DFT results

gaseous BHI2 (name: diiodoborane) was studied in ωB97M-V//ωB97X-D3(BJ) (remark: not checked against measurements), where its adiabatic ionization energy (rearranged cation) equals 9.44 eV, its EA_vert equals 0.64 eV, its adiabatic electron affinity (EA_a) equals 0.93 eV and its vertical detachment energy of the anion equals 1.66 eV.
gaseous TiF2(NH2) (name: amidodifluorotitanium) was studied in CCSD(T)//ωB97X-D3(BJ) (remark: not checked against measurements), where its adiabatic ionization energy equals 8.11 eV and its EA_vert equals 0.49 eV.
gaseous B(NEtMe) (name: (ethylmethylamido)boron) was studied in ωB97M-V//ωB97X-D3(BJ) (remark: not checked against measurements), where its adiabatic ionization energy equals 8.11 eV.
gaseous ZrClI (name: chloroiodozirconium) was studied in r2SCAN-D4//ωB97X-D3(BJ) (remark: not checked against measurements), where its adiabatic ionization energy equals 7.06 eV.
gaseous HO2 (name: hydroperoxyl radical) was studied in ωB97M-V//ωB97X-D3(BJ), where its adiabatic ionization energy equals 11.23 eV and its adiabatic electron affinity (EA_a) equals 0.91 eV.
Within CCSD(T)//ωB97X-D3(BJ), gaseous GaI (name: gallium monoiodide) (remark: not checked against measurements; the ion may have a lower form) is found to have an adiabatic ionization energy of 9.09 eV.
gaseous SiBrI (name: bromoiodosilylene) was studied in r2SCAN-D4//ωB97X-D3(BJ), where its adiabatic ionization energy equals 8.71 eV.
gaseous La(OMe) (name: methoxolanthanum) was studied in CCSD(T)//ωB97X-D3(BJ) (remark: not checked against measurements), where its adiabatic ionization energy equals 5.47 eV, its EA_vert equals 0.38 eV, its adiabatic electron affinity (EA_a) equals 0.43 eV and its vertical detachment energy of the anion equals 0.55 eV.
Within B2GP-PLYP-D3(BJ)//ωB97X-D3(BJ), gaseous GeF2Cl2 (name: dichlorodifluorogermane) (remark: not checked against measurements) is found to have an adiabatic ionization energy of 12.07 eV, an EA_vert of 0.30 eV, an adiabatic electron affinity (EA_a) of 1.81 eV and a vertical detachment energy of the anion of 3.63 eV.
gaseous GeH2F2 (name: difluorogermane) was studied in B2GP-PLYP-D3(BJ)//ωB97X-D3(BJ) (remark: not checked against measurements), where its adiabatic ionization energy equals 12.09 eV, its adiabatic electron affinity (EA_a) equals 0.08 eV and its vertical detachment energy of the anion equals 2.44 eV.
gaseous NiOCl (name: chlorooxonickel) was studied in CCSD(T)//ωB97X-D3(BJ) (remark: not checked against measurements; lacks the spin-orbit correction), where its adiabatic ionization energy (rearranged cation) equals 11.00 eV.
gaseous BiH2 (name: bismuth dihydride) was studied in PBE0-D3(BJ)//ωB97X-D3(BJ), where its adiabatic ionization energy equals 8.25 eV.
Within r2SCAN-D4//ωB97X-D3(BJ), gaseous AlMe2(tBu) (name: (tert-butyl)dimethylaluminium) is found to have an adiabatic ionization energy of 7.36 eV.
gaseous RuO (name: ruthenium monoxide) was studied in ωB97M-V//ωB97X-D3(BJ) (remark: not checked against measurements; a ground state's spin is unsure), where its adiabatic ionization energy equals 8.33 eV.
gaseous AsMe2 (name: dimethylarsenic) was studied in B2GP-PLYP-D3(BJ)//ωB97X-D3(BJ), where its adiabatic ionization energy equals 7.83 eV.
Within CCSD(T)//ωB97X-D3(BJ), gaseous Al(iPr)Cl (name: chloro(isopropyl)aluminium) is found to have an adiabatic ionization energy of 6.78 eV.
Within ωB97M-V//ωB97X-D3(BJ), gaseous BF3 (name: boron trifluoride) (remark: unsure, as CCSD(T) disagrees; may be wrong, to judge by measurements) is found to have an adiabatic ionization energy of 15.22 eV.
gaseous PCl(OSiMe3) (name: chloro(trimethylsiloxo)phosphorus) was studied in ωB97M-V//ωB97X-D3(BJ) (remark: not checked against measurements), where its adiabatic ionization energy equals 6.99 eV.
gaseous ZnMe(CF3) (name: methyl(trifluoromethyl)zinc) was studied in PBE0-D3(BJ)//ωB97X-D3(BJ) (remark: not checked against measurements), where its adiabatic ionization energy equals 9.48 eV, its adiabatic electron affinity (EA_a) equals 0.17 eV and its vertical detachment energy of the anion equals 1.16 eV.
gaseous Ni(OH)(Me-amd) (name: (N,N'-dimethylacetamidinato)(hydroxo)nickel) was studied in r2SCAN-D4//ωB97X-D3(BJ) (remark: not checked against measurements; a ground state's spin is unsure), where its adiabatic ionization energy equals 7.20 eV.
Within ωB97M-V//ωB97X-D3(BJ), gaseous SiHFCl (name: chlorofluorosilyl radical) is found to have an adiabatic ionization energy of 7.92 eV and an adiabatic electron affinity (EA_a) of 2.16 eV.
gaseous CoCl(NH2) (name: amidochlorocobalt) was studied in PBE0-D3(BJ)//ωB97X-D3(BJ) (remark: not checked against measurements; a ground state's spin is unsure), where its adiabatic ionization energy equals 9.07 eV.
Within ωB97M-V//ωB97X-D3(BJ), gaseous SiBrI2 (name: bromodiiodosilyl radical) is found to have an adiabatic ionization energy of 7.31 eV.
gaseous GaEtCl2 (name: dichloro(ethyl)gallium) was studied in CCSD(T)//ωB97X-D3(BJ) (remark: not checked against measurements), where its adiabatic ionization energy equals 9.81 eV, its adiabatic electron affinity (EA_a) equals 1.13 eV and its vertical detachment energy of the anion equals 2.32 eV.
gaseous TiCl4 (name: titanium tetrachloride) was studied in ωB97M-V//ωB97X-D3(BJ) (remark: not checked against measurements), where its adiabatic ionization energy equals 11.32 eV and its EA_vert equals 2.50 eV.
Within ωB97M-V//ωB97X-D3(BJ), gaseous Si(CH2tBu)Cl2 (name: dichloro(neopentyl)silicon) (remark: not checked against measurements) is found to have an adiabatic ionization energy of 6.73 eV.
Within PBE0-D3(BJ)//ωB97X-D3(BJ), gaseous ReO3 (name: rhenium trioxide) (remark: not checked against measurements) is found to have an adiabatic ionization energy of 10.60 eV, an EA_vert of 3.18 eV, an adiabatic electron affinity (EA_a) of 3.39 eV and a vertical detachment energy of the anion of 3.57 eV.
Within PBE0-D3(BJ)//ωB97X-D3(BJ), gaseous CoO2 (name: cobalt dioxide) (remark: not checked against measurements; a ground state's spin is unsure; lacks the spin-orbit correction) is found to have an adiabatic ionization energy (rearranged cation) of 9.04 eV.
gaseous CH3CHNC(N(CH3)2)NCH(CH3)2 was studied in ωB97M-V//ωB97X-D3(BJ) (remark: not checked against measurements), where its adiabatic ionization energy equals 7.31 eV.
Within ωB97M-V//ωB97X-D3(BJ), gaseous CF3CFCCF3 (remark: not checked against measurements) is found to have an adiabatic ionization energy (rearranged cation) of 8.09 eV.
Within ωB97M-V//ωB97X-D3(BJ), gaseous MoCl4(NEt2) (name: tetrachloro(diethylamido)molybdenum) (remark: not checked against measurements; far from the other functionals; the ion is at best metastable) is found to have an adiabatic ionization energy of 8.43 eV.
gaseous FeMe2 (name: dimethyliron) was studied in CCSD(T)//ωB97X-D3(BJ) (remark: not checked against measurements; spin-contaminated), where its adiabatic ionization energy equals 7.93 eV, its EA_vert equals 0.84 eV, its adiabatic electron affinity (EA_a) equals 0.90 eV and its vertical detachment energy of the anion equals 0.85 eV.